Simulation summary

[r²SCAN] CaMoMnP2 (I-4m2), on the lattice of CaCrMnP2 (remark: doubtful: it relaxed to a cell whose proportions differ from the given one's by over 8%): net magnetic moment μ = 0.63 μB/atom
[SCAN+rVV10] hexagonal TiN (No. 187): net magnetic moment μ = 0.38 μB/atom